Calculated properties

- hydrogen-terminated silicon (100)-(2×1) with singly capped dimer atoms and 0.8 × 10¹⁴ cm⁻² of chlorine in place of hydrogen, recoil ejection of Cl from the surface, topmost Cl, bonded to 1 surface Si atom, initial velocity along the outward normal, 1.18 nm² supercell, T = 0 K: r²SCAN (remark: Bader's method divides the host's own bonds unreliably) mean Bader charge of the Si bonded to it (before the kick) 0.57 e